Calculated properties

## Ni2W (Immm, #71), -2% biaxial strain in the (001) plane
OFR2 results
density of states within about 0.2 eV of the Fermi level: 0.584 states/eV per atom
mean Fermi velocity: 4.149 10⁵ m/s

## Al6As3GaP4 (R3m, #160)
HISS results
theoretical band gap: 2.0 eV

## Hg2Zn2STe2Se (Pm)
PET-OMAD-S (machine-learned potential) results
volume: 27 Å³/atom

## Ge5N8Si (F-43m, #216), -1.5% biaxial strain in the (111) plane
rSCAN results
theoretical band gap: 2.5 eV

## CdHgSTe3Zn2 (Amm2, #38)
Stillinger-Weber (force field) results
shear modulus (Hill average): 21.78 GPa
Young's modulus (Hill average): 57.95 GPa
highest zone-centre vibration of the computed cell: 399.0 cm⁻¹
energy of mixing from CdHg3STe3 and CdZn3STe3 in the Amm2 structure: 8.203 meV/atom
Poisson's ratio (Hill average): 0.330
longitudinal speed of sound in a polycrystal: 3.708 km/s

## Ga2Na2OSe3 (C2, #5)
HSE06 results
energy of formation: -1.2 eV/atom

## AsBiLa3Sb (C2/c, #15), at 0.5 GPa
HISS+SOC results
density of states within about 0.4 eV of the Fermi level: 0.112 states/eV per atom

## Pb2CrSbO6 (C2/m)
HISS results
remark: doubtful
hole mass (harmonic mean over directions): 0.720 m_e

## CMgN2 (R-3m, #166), -2% biaxial strain in the (0001) plane
MACE-MPA-0 (machine-learned potential) results
energy relative to the unstrained cell: 6.573 meV/atom
mean in-plane stress, positive in tension: -4.636 GPa

## I6LuSb (C2, #5), -1% biaxial strain in the (001) plane
r²SCAN+D3(BJ) results
longest distance from Lu to its first shell of neighbours: 2.971 Å
strain normal to the (001) plane: 0.443 %

## Cu6Se6Te (R-3m, #166)
SevenNet-l3i5 (machine-learned potential) results
energy of formation: 0.0 eV/atom

## CaZn3SeTe3 (R3m)
PBEsol results
volume: 30 Å³/atom

## Sr3Ga2As4 (C2/m)
PBEsol results
volume: 26 Å³/atom

## zinc blende InP (F-43m, #216), -2.25% biaxial strain in the (110) plane
TM results
energy relative to the unstrained cell: 10.63 meV/atom
mean in-plane stress, positive in tension: -2.849 GPa

## Cd2P3SbSn2 (C2, #5), +4.5% biaxial strain in the (010) plane, other dimensions held
HSE06 results
theoretical smallest direct gap: 0.311 eV

## Bi2NaO6Y (R3, #146)
SevenNet-0 (machine-learned potential) results
lowest optical phonon at the zone centre (negative if imaginary): 99.79 cm⁻¹